the reaction TaI5* + AlCl3* → AlCl3I* + TaI4* on Al-terminated Al3Ta(110) / rev-vdW-DF2 (remark: this method missed its lab check; close to its periodic image, so may depend on the cell's size; further bonds break past the saddle) / ΔE‡ from the separately adsorbed reactants 0.54 eV
reaction TiCp2* + H* → Ti(Cp)* + CpH* on Al-terminated Al3Ti(110) / rev-vdW-DF2 (remark: this method missed its lab check; a bond is so stretched that an adsorbate may be little more than its pieces; a lower path, on which other bonds change too, may exist; the barrier may be far too high, as the path may not begin at the reactant's lowest pose; the path may not begin at the reactant's pose; DFT didn't follow the whole path) / ΔE‡ from the separately adsorbed reactants 0.82 eV
reaction Ti(N(CH3)2)2Cl2* + H* → Ti(N(CH3)2)Cl2* + HN(CH3)2* on Si-terminated C54-TiSi2(111) / rev-vdW-DF2 (remark: this method missed its lab check) / ΔE‡ from the separately adsorbed reactants 1.26 eV
surface step HCOOH* + F* → HCOO* + HF* on the (111) face of rhodium / r2SCAN+rVV10//rev-vdW-DF2 (remark: the same calculation in rev-vdW-DF2 missed its lab check; a lower minimum lies just before the saddle; the slab's lower magnetic state isn't used; the top lies below the separated reactants or products) / ΔE‡ from the separately adsorbed reactants -0.22 eV
the reaction MoCl* + H* → Mo* + HCl* on Mo/Si-terminated tetragonal MoSi2(110) / optB88-vdW//rev-vdW-DF2 (remark: the same calculation in rev-vdW-DF2 missed its lab check; a lower minimum lies just before the saddle) / ΔE‡ from the separately adsorbed reactants 2.12 eV
surface reaction between Ir(CO)$_{3}$* and AlH$_{3}$Cl* giving IrH(CO)$_{3}$* and AlH$_{2}$Cl* on iridium (111) / r2SCAN+rVV10//rev-vdW-DF2 (remark: the same calculation in rev-vdW-DF2 missed its lab check; a bond is so stretched that an adsorbate may be little more than its pieces; an earlier saddle may be higher) / ΔE‡ from the separately adsorbed reactants 0.43 eV
reaction Ru(acac)3* + O* → Ru(acac)2* + CH3C(O)2CHC(CH3)O* on Ru(0001) precovered with 5.0 O per nm², 1.59 nm² cell, acac: acetylacetonate / rev-vdW-DF2 (remark: this method missed its lab check on clean surfaces' barriers; the barrier may be far too high, as the path may not begin at the reactant's lowest pose; the barrier may be too low, as DFT didn't follow the whole path; DFT didn't follow the whole path) / ΔE‡ from the separately adsorbed reactants 1.68 eV
step HCOOH* + O* → HCOO* + OH* on Mo(110) with a preadsorbed O coverage of 10.7 nm⁻², supercell area of 1.12 nm² / RPBE//rev-vdW-DF2 (remark: the layer rearranges into a lower form than its reference; the layer has a lower arrangement that the search missed) / ΔE‡ from the separately adsorbed reactants 0.25 eV
the reaction Cu(acac)2* + O* → Cu(CH3C(O)CHC(CH2)O)(acac)* + OH* on Cu(111), acac: acetylacetonate / RPBE//rev-vdW-DF2 (remark: the barrier may be too low, as DFT didn't follow the whole path; a lower minimum lies just before the saddle) / ΔE‡ from the separately adsorbed reactants 0.58 eV
the reaction Ti(N(CH3)2)2Cl2* + AlH(CH3)2* → Ti(N(CH3)2)2Cl* + AlH(CH3)2Cl* on Al-terminated γ-TiAl(110) / optB88-vdW//rev-vdW-DF2 (remark: the same calculation in rev-vdW-DF2 missed its lab check; the saddle is only one stage's, and another may be higher; DFT didn't follow the whole path) / ΔE‡ from the separately adsorbed reactants 0.68 eV
the reaction iPr-amd* + NH3* → HiPr-amd* + NH2* on Co(0001), HiPr-amd: N,N'-diisopropylacetamidine, iPr-amd: N,N'-diisopropylacetamidinate / rev-vdW-DF2 (remark: this method missed its lab check) / ΔE‡ from the separately adsorbed reactants 1.03 eV
step Ta(CH$_{3}$)$_{3}$Cl$_{2}$* + H* → Ta(CH$_{3}$)$_{3}$Cl* + HCl* on TaSi$_{2}$(10$\bar{1}$2) with Si termination / rev-vdW-DF2 (remark: this method missed its lab check) / ΔE‡ from the separately adsorbed reactants 1.37 eV
surface step CH$_{3}$C(CH)CH$_{2}$* + O* → CH$_{3}$C(CH)CH* + OH* on the (110) face of tungsten / RPBE//rev-vdW-DF2 / ΔE‡ from the separately adsorbed reactants 1.34 eV
the reaction NH* + O* → OH* + N* on Co/Si-terminated CoSi(100) / r2SCAN+rVV10//rev-vdW-DF2 (remark: the same calculation in rev-vdW-DF2 missed its lab check; the energy of spin polarization is rev-vdW-DF2's; the slab's lower magnetic state isn't used) / ΔE‡ from the separately adsorbed reactants 0.92 eV
WOCl$_{4}$(a) + H(a) → WOCl$_{3}$(a) + HCl(a) on tetragonal WSi$_{2}$(112) (Si-terminated) / optB88-vdW//rev-vdW-DF2 (remark: the same calculation in rev-vdW-DF2 missed its lab check; the saddle is only one stage's, and another may be higher; a lower path, on which other bonds change too, may exist; the barrier may be far too high, as the path may not begin at the reactant's lowest pose; DFT didn't follow the whole path) / ΔE‡ from the separately adsorbed reactants 2.01 eV
ScCp2Cl* + AlH$_{3}$* → ScCp2* + AlH$_{3}$Cl* on the Al/Sc-terminated Al$_{3}$Sc(111) surface / rev-vdW-DF2 (remark: this method missed its lab check; a lower path, on which other bonds change too, may exist; only an estimate, as no saddle converged) / ΔE‡ from the separately adsorbed reactants 0.72 eV
surface step CH$_{3}$N(C)CH$_{2}$CNCH$_{2}$* + O* → CH$_{3}$N(C)CH$_{2}$CNCH* + OH* on the (111) face of nickel / RPBE//rev-vdW-DF2 / ΔE‡ from the separately adsorbed reactants 1.43 eV
reaction between the adsorbates Al(N(CH$_{3}$)$_{2}$) and H that leaves one Al adatom and surface-bound HN(CH$_{3}$)$_{2}$ on RhAl(110) terminated by aluminum and rhodium / optB88-vdW//rev-vdW-DF2 (remark: the same calculation in rev-vdW-DF2 missed its lab check; the saddle is only one stage's, and another may be higher; DFT didn't follow the whole path) / ΔE‡ from the separately adsorbed reactants 1.19 eV
the reaction Si2H6* + F* → SiH3SiH2* + HF* on Si-terminated IrSi(011) (axes b < a < c) / optB88-vdW//rev-vdW-DF2 (remark: the same calculation in rev-vdW-DF2 missed its lab check; the path may rise further; only an estimate, as no saddle converged) / ΔE‡ from the separately adsorbed reactants 0.31 eV
reaction NH$_{3}$* + O* → NH$_{2}$* + OH* on Al-terminated θ-CuAl$_{2}$(001) / r2SCAN+rVV10//rev-vdW-DF2 (remark: the same calculation in rev-vdW-DF2 missed its lab check) / ΔE‡ from the separately adsorbed reactants 0.80 eV
the reaction NH* + O* → OH* + N* on N-terminated ε-TaN(10-11) / optB88-vdW//rev-vdW-DF2 (remark: the same calculation in rev-vdW-DF2 missed its lab check; a much lower path may exist) / ΔE‡ from the separately adsorbed reactants 2.18 eV